First-principles data

With HSE06, we obtain for a nearest-neighbor H_i–B_C pair in 3C-silicon carbide (3C polytype, charge +1, spin 1/2, about C2v symmetry, nucleus: C with 4 Si at 1.88 to 1.89 Å, 6.16 Å from the atom with the most spin, mean of 2 alike) (remark: probably depends on the cell's size) an isotropic ¹³C hyperfine coupling a of 2.67 MHz, an axial ¹³C hyperfine coupling b (A∥ = a + 2b) of 2.52 MHz, a net spin on the atom (in its Voronoi cell) of 0.022 electrons, a net s spin on the atom (in its PAW sphere) of 0.001 electrons and a net p spin on the atom (in its PAW sphere) of 0.014 electrons.
Calculations on a nearest-neighbor O_C–Ge_C pair in cubic diamond (carbon) (charge -1, spin 1/2, about C1 symmetry, nucleus: C with 1 O at 1.31 Å and 3 C at 1.50 to 1.53 Å, 3.03 Å from the atom with the most spin) with HSE06 yield an isotropic ¹³C hyperfine coupling a of 26.6 MHz, an axial ¹³C hyperfine coupling b (A∥ = a + 2b) of 4.62 MHz, a net spin on the atom (in its Voronoi cell) of 0.030 electrons, a net s spin on the atom (in its PAW sphere) of 0.004 electrons and a net p spin on the atom (in its PAW sphere) of 0.019 electrons.